Simulation summary

Q: What does DD-PBE0 on HSE06 geometries give for the N_O–V_O pair in tetragonal HfSiO4 in I41/amd (charge 0, spin 1/2, about Cs symmetry, nucleus: Si with 4 O at 1.63 to 1.65 Å, 5.5 Å from the atom with the most spin) (remark: this charge is never the stable one; the isotropic part lacks core polarization)?
A: The ²⁹Si isotropic hyperfine coupling constant is -11.6 MHz and the A_dip(²⁹Si) (A∥ = A_iso + 2A_dip) is -0.51 MHz.

Q: What does DFT-r2SCAN give for the C_O–C_O pair in bixbyite In2O3 (charge +2, atom: O with 4 In at 2.10 to 2.28 Å, 3.3 Å from the defect)?
A: The O Bader charge q (ground state) is -1.27 e and the defect-induced change in the Bader charge on oxygen is 0.02 e.

Task: estimate the PBE0-D3(BJ) result for the gas-phase reaction Ti(iPr)(NMe2)3 → TiH(NMe2)3 + propene (remark: not checked against measurements).
Answer: reaction enthalpy change, ΔH_rxn (298 K) 113.8 kJ/mol and entropy change of the reaction at 298 K and 1 bar 168 J/(mol K)

Task: estimate the DFT-r2SCAN result for Si-substituted Pbca ZrO2 (antipolar orthorhombic), Si/(all cations) = 6.25% (polar-phase (001) in-plane lattice, ε_∥ = -2%, this phase in its lowest-energy epitaxial orientation, single quasirandom Zr30Si2O64 supercell) (remark: not checked against measurements).
Answer: shortest pseudocubic lattice parameter 4.958 Å, intermediate pseudocubic lattice constant 5.124 Å and max(a_pc, b_pc, c_pc) 5.222 Å

Task: estimate the DFT-PBEsol result for a (110) rs-MgO/rs-BeO SL (7 and 1 cation planes in turn, stress-free, space group Pm, pseudocubic axes a ≤ b) (remark: not checked against measurements).
Answer: a-axis lattice constant 4.176 Å, lattice parameter b 4.176 Å, cell length c 4.228 Å, volume per f.u. 18.43 Å^3 and maximum deviation of the cell angles from 90° 0.8 °

Q: What does B2GP-PLYP-D3(BJ)//ωB97X-D3(BJ) give for the gas-phase dissociative ionization e⁻ + MeOCH2CH2OMe → CH3OCH2CH2⁺ (rearranged) + OCH3 + 2 e⁻ (parent molecule: 1,2-dimethoxyethane) (remark: this method's mean absolute error is over its lab check's limit)?
A: The 0 K thermochemical threshold energy is 9.42 eV.

Task: estimate the r2SCAN+rVV10 result for polar Pca2₁ Hf0.5Zr0.5O2 containing La on 6.25% of cation sites together with compensating O-site vacancies on 1.56% of O sites (-2% biaxially strained (111) film, disorder represented by a single Hf15Zr15La2O63 SQS, concerted polarization flip along the tetragonal pathway) (remark: this method missed its lab check; real films switch at far lower fields).
Answer: intrinsic switching field from the maximum slope of the energy path, forward 6.9 MV/cm and backward-switching intrinsic E_c, from the steepest gradient of the energy–polarization path 4.1 MV/cm

Q: What does PBE0-D3(BJ)//ωB97X-D3(BJ) give for the reactant complex of the gas-phase protolysis Rh(acac)(cod) + CH3OH → Rh(CH3O)(cod) + Hacac (singlet; Hacac: acetylacetone (enol), acac: acetylacetonate, cod: 1,5-cyclooctadiene) (remark: not checked against measurements)?
A: The enthalpy minus the summed enthalpies of the isolated reactants, all at 298 K is -27.2 kJ/mol.

Q: What does HSE06 on r2SCAN+rVV10 geometries give for α-In2Se3-like monolayer Ga2Se3 (ε_biaxial = -4%, optimised from a polar initial guess, 4-coordinated metal side down and 6-coordinated side up) (remark: not checked against measurements)?
A: The VBM with respect to the top-side vacuum level (at 0.23 of the way from Γ to M) is -6.235 eV and the E_CBM(M) − E_vac (top side) is -4.550 eV.

Q: What does RPBE//rev-vdW-DF2 give for the reaction Si2H6* → 2 SiH3* on Si-terminated C54-TiSi2(111) precovered with 8.8 Si per nm² (simulation cell of 1.36 nm² in the surface plane) (remark: not checked against measurements)?
A: The reaction energy at infinite separation of the adsorbed species is -0.84 eV.

Q: What does DFT-HSE06 give for In and La co-doped wurtzite AlN (12.5% and 12.5% of cation sites, respectively) (relaxed lattice parameters and positions (zero stress), one Al36In6La6N48 SQS, no configurational averaging) (remark: this method missed its lab check)?
A: The theoretical electronic band gap (counting any defect levels) is 3.34 eV.

Task: estimate the scalar-relativistic PBE0 result for an isolated pair of neutral Re atoms (lowest electronic state found, relative to the separate atoms) (remark: not checked against measurements; lacks spin-orbit coupling, which matters here).
Answer: interaction potential at an internuclear distance of 1.1 Å 165.0 eV, interaction potential at an internuclear distance of 1.2 Å 98.35 eV, interaction potential at an internuclear distance of 1.3 Å 57.57 eV, interaction potential at an internuclear distance of 1.4 Å 32.37 eV, interaction potential at an internuclear distance of 1.5 Å 17.09 eV and interaction potential at an internuclear distance of 1.6 Å 8.017 eV

Task: estimate the PBEsol on HSE06 geometries result for the As_C–V_C pair in diamond (C) (q = +1, S = 1, approximate D_3d symmetry) (remark: such values missed their lab check; not corrected for spin contamination).
Answer: D_SS 585 MHz and magnitude of the transverse zero-field splitting from dipolar spin-spin coupling alone 0.00 MHz

Q: What does rev-vdW-DF2//ωB97M-V give for the gas-phase reaction Ru(acac)3 → Ru(acac)2(CH3) + CH3C(O)CHCO (acac: acetylacetonate) (remark: the same calculation in ωB97M-V missed its lab check on main-group barriers; the saddle lies below the separated products; a bond opens before this saddle, over an unknown barrier)?
A: The transition-state enthalpy relative to reactants at 298 K, one step is 193.8 kJ/mol.

Task: estimate the DFT-r2SCAN result for an extra F atom in amorphous Ta4N5 (in one cell, at the highest saddle of the easiest endless path, with nearby atoms Ta 2.18, Ta 2.21, N 2.29, N 2.42, N 2.43 Å away) (remark: a learned potential made the glass; no mode is imaginary here, as the unstable one also moves the host).
Answer: F vibrational frequency (frozen host, lowest of three modes) 288 cm^-1, F vibrational frequency (host atoms fixed, middle of three modes) 335 cm^-1 and fluorine vibrational wavenumber in the fixed host (highest of three modes) 373 cm^-1

Q: What does DFT-r2SCAN give for an O atom (bonded to 3 Ga; 3.08 Å from the defect) at an O vacancy holding one H (charge -1; as H on metal; the missing O was bonded to 3 Ga; nearest metals Ga at 1.8 Å, Ga at 1.9 Å, Ga at 2.4 Å, Ga at 3.3 Å and Ga at 3.6 Å) in amorphous Ga2O3 (remark: not checked against measurements; a learned potential made the glass; metals trap two of the electrons, and in HSE06 such forms are almost never as stable as charge +1; without the cell's charged background, about 0.2 eV higher per unit of positive charge; with the core hole its sign may differ)?
A: The ΔE_B(O 1s, initial state) with respect to the pristine-film O average is 0.06 eV and the initial-state O 1s core-level shift (CLS) from the same atom's binding energy in the pristine structure is -0.16 eV.

Task: estimate the DFT-r2SCAN result for Sb-doped Si3Ge (P-4m2, 6.25% of Ge sites substituted, 7.5×10²⁰ cm⁻³) (long-range-ordered alloy, regularly spaced neutral dopants, constrained to the pristine r2SCAN cell, no SO coupling) (remark: the same calculation in HSE06 missed its lab check; the sampled k-points may miss some valleys).
Answer: ε_F − ε_v 0.942 eV, optical effective mass of the conduction electrons 0.444 mₑ and unscreened free-carrier plasma energy 1.53 eV

Task: estimate the r2SCAN + a wind-force scattering model result for the exchange of a host Al atom with a neighboring Al vacancy in hexagonal Al3Y in P63/mmc (hop length 2.74 Å, hop vector (-0.43, -0.43, 0) in units of the lattice vectors a, b, c) (remark: this method missed its lab check; its sign is often wrong in transition metals).
Answer: electron-wind parameter K = ρZ_wind for I ∥ jump vector, counted negative when the wind drives the atom along the electron flow -86 μΩ cm

Q: What does r2SCAN+rVV10 give for an inhibitor layer of 1,2,4-triazole (bound by triazole → C2H2N3* + ½ H2) on bare TiN(100) surface (lateral cell area: 1.78 nm²) (remark: this method missed its lab check on layers' densities and losses)?
A: The areal density at saturation (limit: no sites left, or further molecules bound more than 1.2 eV less strongly than the first) is 5.6 molecules per nm².

Q: What does LAK on r2SCAN geometries give for a Ga atom (neighbours O at 1.85, 1.87, 1.92, 2.01 and 2.07 Å; nearest metal Ga at 2.80 Å; 5.24 Å from the defect) at an O vacancy (charge +1; the missing O was bonded to 2 In, 1 Ga and 1 Zn; nearest metals In at 2.0 Å, In at 2.0 Å, Ga at 2.2 Å, Zn at 2.5 Å and Zn at 3.6 Å) in amorphous 1:3:2 indium-gallium-zinc oxide (remark: a learned potential made the glass; this form is never the stable one in HSE06)?
A: The local s spin magnetization inside the PAW sphere is 0.002 electrons, the p-orbital spin population in the atom's PAW sphere is 0.002 electrons and the atomic d spin population ρ_d within the PAW radius is 0.001 electrons.

Q: What does ωB97X-D3(BJ) give for an intermediate of the gas-phase protolysis Pt(MeCp)(CH3)3 + HCl → Pt(MeCp)(CH3)2Cl + CH4 (spin multiplicity 1, reacting bonds limited to the existing Pt-C and the new H-C)?
A: The entropy with respect to the infinitely separated reactants (298 K, 1 bar) is -145.7 J/(mol K), the Pt–H bond length (additional bond between the reactants) is 1.91 Å, the order of the additional platinum-hydrogen bond between the two reacting species from Mayer analysis is 0.19 and the Hirshfeld charge of the first reactant fragment is 0.59 e.

Q: What does transition-state theory on rev-vdW-DF2//r2SCAN+rVV10 give for the reaction [C2H3O2]* + Ru(tmm)(CO)3 → [C2H3O2]Ru(tmm)(CO)2* + CO (Ru(tmm)(CO)3 = tricarbonyl(trimethylenemethane)ruthenium) at a full inhibitor layer of acetic acid (bound by AcOH + OH* → C2H3O2* + H2O; 6.7 per nm²) on amorphous HfO2 with 6.7 OH per nm² (1.19 nm² cell, gas at 10 Pa) (remark: not checked against measurements; an unconfirmed saddle; one patch of a glass that a learned potential made; with estimated vibrations)?
A: The Arrhenius activation energy of the reaction from the adsorbed state at 250 °C is 1.88 eV, the log10 of the rate constant from the adsorbed state in s⁻¹ at 250 °C is -4.9, the log10 of the rate constant of the reverse reaction in s⁻¹ at 250 °C is 6.1 and the log10 of the reaction probability per impingement at T = 250 °C is -18.1.

Task: estimate the transition-state theory on r2SCAN+rVV10 result for the reaction Ru(chd)(CO)3 → C9H7O3Ru* + H* (by C-H scission; Ru(chd)(CO)3 = tricarbonyl(1,3-cyclohexadiene)ruthenium) at a full inhibitor layer of acetic acid (bound by AcOH → C2H3O2* + ½ H2; 7.6 per nm²), less one molecule per cell, on Ru(0001) (clean surface) (at a gas pressure of 10 Pa, in a 1.57 nm² simulation cell) (remark: not checked against measurements; with estimated vibrations).
Answer: Arrhenius activation energy of the reaction from the adsorbed state at 250 °C 1.65 eV, log10 of the attempt frequency for reaction from the adsorbed state in s⁻¹ at 250 °C 10.2, log10 of the rate constant from the adsorbed state in s⁻¹ at 250 °C -5.7 and log10 of the reaction probability per impingement at T = 250 °C -19.8

Task: estimate the DD-PBE0 result for an O vacancy in amorphous InGaZnO4 (cooled at 270 K/ps) (168-atom sample no. 2, Fermi level at the conduction band minimum, against ½O2) (remark: a learned potential made the glass; not checked against measurements; corrected for the glass's own relaxation).
Answer: sum of the lowest formation energy and the long-range migration barrier, charge +2 4.48 eV

Q: What does r2SCAN with HSE06 band edges give for a P_Hf center in triclinic HfZrO4 in P-1 (atomically ordered alloy) (remark: this method missed its lab check)?
A: The maximum stable charge state, q_max is 1 e and the lowest stable charge state is -1 e.

Task: estimate the G0W0 from r2SCAN + r2SCAN+rVV10 relaxation energies result for a Rh_B center in h-BN in P63/mmc (remark: less sure for a partly filled d or f shell; a charge may not be stable; an unsure finite-size correction; the host's gap may be too narrow; not converged with the cell's size; not checked against measurements).
Answer: (2+/+) level relative to the valence band maximum 0.07 eV and (2−/3−) level relative to the valence band maximum 5.73 eV

Q: What does ωB97X-D3(BJ) give for gaseous NiHI⁺ (doublet, rearranged, cation of: hydridoiodonickel)?
A: The harm. freq. (mode 1/3, ascending) is 205 cm^-1, the harm. freq. (mode 2/3, ascending) is 462 cm^-1 and the harm. freq. (mode 3/3, ascending) is 2340 cm^-1.

Q: What does RPBE on rescaled r2SCAN geometries give for a free-standing 0.57 nm thick (110) film of CuAl2 in I4/mcm (5 atomic layers, both faces Al-terminated and cut 1.35 Å above the next Al layer, with 4.9 N atoms/nm² adsorbed in an ordered layer on the top face) (remark: this method missed its lab check on elements' work functions)?
A: The mean work function φ (upper and lower surfaces) is 4.14 eV.

Task: estimate the transition-state theory on rev-vdW-DF2//r2SCAN+rVV10 result for the reaction AlMe2(OiPr) → AlMe(OiPr)* + Me* (AlMe2(OiPr) = isopropoxodimethylaluminium) at a full inhibitor layer of acetic acid (bound by AcOH → C2H3O2* + ½ H2; 6.7 per nm²), less one molecule per cell, on Cu(111) (clean surface) (at a gas pressure of 10 Pa, in a 1.48 nm² simulation cell) (remark: not checked against measurements; an unconfirmed saddle; the inhibitors move aside, over an unknown barrier; with estimated vibrations).
Answer: log10(net TOF / s⁻¹) at 150 °C, without competing reactions -2.8, log10(net TOF / s⁻¹) at 250 °C, without competing reactions -2.6 and log10(net TOF / s⁻¹) at 350 °C, without competing reactions -2.4

Q: What does DFT-PBEsol give for the band of the Si-O stretch of OH bonded to Si (one mode per cell) at the reacting site before the step O-H* + SiMe3(NMe2) → O-SiMe3* + HNMe2 on silicon (100)-(2×1) surface with one OH group and one hydrogen atom per dimer and the groups lined up on one side of the row (lateral cell size 1.2 nm²) (remark: not checked against measurements)?
A: The IR intensity per cell from the dynamic dipole normal to the surface is 65 km/mol.

Q: What does ωB97M-V//r2SCAN+rVV10 give for the reaction MgI* + F* → Mg vacancy + MgFI(g) at a top Mg atom (originally bonded to 5 F) on MgF2(110) (1.58 nm² cell) (remark: not checked against measurements)?
A: The E_des of the etch product is 5.18 eV.

Q: What does r2SCAN+rVV10 give for the reaction O-H* + Hf(NMe2)4 → O-Hf(NMe2)3* + HNMe2 (Hf(NMe2)4 = tetrakis(dimethylamido)hafnium) at a full inhibitor layer of 3-hexyne (bound by hexyne + H* → C6H11*; 2.8 per nm²) on native copper oxide modeled as Cu2O(100) with 5.6 bridging OH nm⁻² (lateral cell area: 1.43 nm²)?
A: The Bader charge on the reacting O atom in the transition state is -1.20 e, the Bader charge on the reacting H atom in the transition state is 0.49 e, the Bader charge on the reacting Hf atom in the transition state is 2.43 e and the Bader charge on the reacting N atom in the transition state is -1.22 e.